Simulation summary

- Al2 Hf1 Ta2 in P4/mbm: MACE-MPA-0 (machine-learned potential) polycrystalline shear modulus in the Voigt-Reuss-Hill approximation 81.09 GPa, polycrystalline Young's modulus (Hill) 211.5 GPa, elastic constant C11 284.3 GPa, elastic constant C12 89.32 GPa, elastic constant C13 160.9 GPa, elastic constant C33 227.0 GPa